Calculated properties

With PBE0-D3(BJ)/SMD//B3LYP-D4, we obtain for the Br2-induced oxidation in water of the In–N linkage in an In(OH)2(H2O)–NH2 cluster representing InN (reactants plus 3 explicit H2O, etchant conc. 1 M, multistep oxidative route) (remark: this method missed its lab check; includes the metal's uptake of water; the metal may hold too few waters) a relative Gibbs energy of the pre-reactive complex (25 °C, separated reactants as zero) of 23.6 kJ/mol, a ΔG_INT1 vs. separate reactants (bond unbroken, no new ligand other than H2O on the metal, 25 °C) of -6.6 kJ/mol and a Gibbs energy of the third transition state relative to the separated reactants (In-Br forms and In-O breaks, 25 °C) of 3.6 kJ/mol.
Calculations on an O atom (bonded to 3 In at 2.08 to 2.10 Å) (the higher in coupling of 2 such) in amorphous oxide of In and Zn in the atomic ratio 5:1 (quenched sample no. 3, free of defects) with r2SCAN with semicore states (remark: such values missed their lab check; a learned potential made the glass; the sign means little, as η is near 1) yield an oxygen-17 quadrupolar coupling C_Q of 2.74 MHz.
Calculations on the Rh(100) surface carrying 3.5 adsorbed hydrogen atoms per nm², with no termination before adsorption (lateral cell area of 1.15 nm²) with r2SCAN+rVV10 (remark: from a provisional projection; its electronic state is in doubt) yield a mean H-Rh ICOHP for added H bonded to 2 Rh of -2.18 eV and an ICOBI_avg (H–Rh) for added H with 2 H–Rh bonds of 0.34.
Calculations on a pair made of vanadium incorporated on the silicon sublattice and chlorine incorporated on the carbon sublattice in 4H-SiC (4H polytype, charge 0, spin 1, on the quasi-cubic site of C and the quasi-cubic site of Si, about Cs symmetry, nucleus: C with 4 Si at 1.87 to 1.89 Å, 4.04 Å from the atom with the most spin, mean of 4 alike) with PBEsol on HSE06 geometries yield an isotropic ¹³C hyperfine coupling constant of 4.57 MHz, a dipolar part of the ¹³C hyperfine interaction, (A∥ − A_iso)/2 of 0.53 MHz and a N↑ − N↓ in the atom's Voronoi cell of 0.008 electrons.
Calculations on the (Si_Y–Ca_Y) defect complex in C-type Y2O3 (global-minimum configuration found for each charge state) with r²SCAN (remark: the pair may not be bound; its two charges lie on unlike sites or axes; not checked against measurements) yield a (0/-2) defect level above the top of the valence band of 4.24 eV, a dε(0/-2)/dP, referenced to the VBM of 43 meV/GPa and a pressure coefficient of the energy separation from the (0/-2) level up to the CBM of -16 meV/GPa.
With binary-encounter-Bethe (BEB) theory on G0W0 levels//ωB97X-D3(BJ), we obtain for gaseous AlMe(OSiH3) (name: methyl(siloxo)aluminium) (remark: not checked against measurements) an electron energy at the peak of the ionisation cross section of 67 eV.
Calculations on an In atom (neighbours O at 2.05, 2.20 and 2.20 Å; nearest metal Zn at 2.90 Å; 2.78 Å from the defect) with the most spin in its sphere at an O vacancy holding one H (charge 0; as H on metal; the missing O was bonded to 3 In and 1 Ga; nearest metals Ga at 1.8 Å, In at 2.3 Å, In at 2.5 Å, In at 2.8 Å and In at 3.5 Å) in amorphous In-Ga-Zn oxide (In:Ga:Zn = 10:1:1) with LAK on r2SCAN geometries (remark: a learned potential made the glass; it may ionize in a larger cell; this form is never the stable one in HSE06) yield a Ns↑ − Ns↓ in the atom's PAW sphere of 0.221 electrons, a l = 1 projected spin population in the atom's PAW augmentation sphere of 0.094 electrons and a d-orbital spin population in the atom's PAW sphere of -0.005 electrons.
With DD-r2SCAN, we obtain for Hg on Ti's site in rutile TiO2 [P42/mnm] (net spin 0 μB at charge 0 and 1 μB at charge -1, in a metastable form at charge 0) (remark: one charge is never the lowest (negative U); depends on the cell's size; the host also self-traps holes; such barriers missed their lab check, and real ones can be far lower) a classical hole trapping barrier from configuration-coordinate potential energy curves, defect charge -1 before capture of 0.00 eV and a non-radiative hole-capture barrier by Marcus theory, starting from charge state -1 of 0.00 eV.
Calculations on the recoil ejection of Cl from the surface of hydroxylated monoclinic HfO2(001), with 7.6 bridging OH per nm², then modified (added HCl: 0.9 per nm²) (individual trajectory of chlorine recoiling perpendicularly outward from the very top of the slab, initial kinetic energy 6.365 eV, 1 Cl–Hf bond to the surface, 0 K, 1.06 nm² cell) with r2SCAN molecular dynamics yield a mag. moment on the Cl (atomic spheres, 8.8 fs) of 0.00 μ_B, a mag. moment on the Cl (atomic spheres, 17.8 fs) of 0.00 μ_B, a mag. moment on the Cl (atomic spheres, 28.3 fs) of 0.00 μ_B, a mag. moment on the Cl (atomic spheres, 38.8 fs) of 0.00 μ_B and a mag. moment on the Cl (atomic spheres, 50.8 fs) of 0.00 μ_B.
With transition-state theory with Eckart tunneling on ωB97M-V//ωB97X-D3(BJ), we obtain for the gas-phase abstraction IrH(PF3)4 + NH2 → Ir(PF3)4 + NH3 (remark: not checked against measurements; overstated, as the saddle lies below the reactants; strong spin-orbit coupling is left out) a log₁₀ reaction probability per collision (100 °C, high-pressure limit) of -4.0, a log₁₀ reaction probability per collision (200 °C, high-pressure limit) of -4.0, a log₁₀ reaction probability per collision (300 °C, high-pressure limit) of -4.1 and a log₁₀ reaction probability per collision (400 °C, high-pressure limit) of -4.1.
With r2SCAN on PBEsol geometries, we obtain for randomly distributed substitutional Ru on Zr sites in cubic ZrN [Fm-3m, cubic] (2.9 defects per 100 lattice sites, i.e. 6% of the Zr sublattice) an approx. Zr share of PDOS(EF) of 75 %, an approx. N share of PDOS(EF) of 17 % and an approx. Ru share of PDOS(EF) of 8 %.
With binary-encounter-Bethe (BEB) theory on G0W0 levels//ωB97X-D3(BJ), we obtain for gaseous MoCl (name: molybdenum monochloride) (remark: not checked against measurements) a kiz (Maxwellian, Te = 2 eV) of 8e-16 m³/s, a kiz (Maxwellian, Te = 3 eV) of 4.9e-15 m³/s, a kiz (Maxwellian, Te = 5 eV) of 2.4e-14 m³/s and a kiz (Maxwellian, Te = 10 eV) of 9.8e-14 m³/s.
Calculations on SiH3Cl* dissociation into SiH3* and Cl* on Si-terminated TaSi2(10-12) with 6.5 preadsorbed I atoms per nm² (simulation cell of 1.53 nm² in the surface plane) with RPBE//rev-vdW-DF2 (remark: the barrier may be far too high, as the path may not begin at the reactant's lowest pose; the surface itself rearranges; the search may have missed a lower arrangement of the layer) yield an apparent activation energy relative to the gas-phase reactant of 2.90 eV.
Calculations on the reaction Ni(CO)4* → Ni(CO)3* + CO* on Ni-terminated δ-Ni2Si(100) (axes b < a < c) precovered with 22.9 Ni per nm² (simulation cell of 1.05 nm² in the surface plane) with harmonic transition-state theory on r2SCAN+rVV10//rev-vdW-DF2 (remark: the same calculation in rev-vdW-DF2 missed its lab check on clean surfaces' barriers; may include the slab's own magnetism; may be too fast, as any rise to the separated fragments isn't counted) yield a log10 of the fraction of gas-phase collisions with the surface that lead to reaction at 300 °C of 0.0.
Calculations on the recoil ejection of H from the surface of initially bare Si(100), with buckled dimers (p(2×2)), then modified (added H: 3.4 per nm²) (kick along the outward normal to the H atom, which has 1 H-Si bond to the surface and is outermost, 1.18 nm² cell at 0 K) with HSE06 on r2SCAN geometries (remark: the same calculation in r2SCAN missed its lab check on differences between elements' cohesive energies) yield an E_removal (neutral H to infinite separation, unrelaxed) of 3.49 eV.
Calculations on an O atom (bonded to 1 In, 2 Ga and 1 Zn; 3.01 Å from the defect) at an O vacancy with one H 2.7 Å away (charge -1; as H on metal; the missing O was bonded to 1 In and 3 Zn; the metals nearest to the vacant site are In at 1.4 Å, Zn at 2.2 Å, Zn at 2.4 Å, Zn at 3.0 Å and In at 3.2 Å) in amorphous-phase InGaZnO4 with HSE06 on r2SCAN geometries (remark: such values missed their lab check; a learned potential made the glass; metals trap two of the electrons, and in HSE06 such forms are almost never as stable as charge +1; includes a lasting rearrangement of the glass) yield an oxygen-17 quadrupolar coupling C_Q of -1.52 MHz.